First-principles data

When Sr2VSbO6 (space group P4/mmm) is calculated with LAK, the average DOS within approximately ±0.2 eV of the Fermi level is 0.111 states/eV per atom, the spin polarization near the Fermi level is 100 % and the largest on-site spin moment is 1.879 Bohr magnetons. We ran GGA-PBEsol on ScNi5 (space group P6/mmm) ([0001] axis strained uniaxially by -1.6%) and found that its average DOS within approximately ±0.2 eV of the Fermi level is 0.975 states/eV per atom, its spin polarization near the Fermi level is -30.89 % and its largest on-site spin moment is 0.387 Bohr magnetons. We ran LDA on Ba2HfVS6 (space group P-3m1) (remark: doubtful) and found that its average DOS within approximately ±0.2 eV of the Fermi level is 0.346 states/eV per atom and its largest on-site spin moment is 0.040 Bohr magnetons. When ScAg2Mg (space group Fm-3m) is calculated with GGA-PBEsol, the average DOS within approximately ±0.2 eV of the Fermi level is 0.665 states/eV per atom and the average electron speed at the Fermi level is 5.262 10⁵ m/s.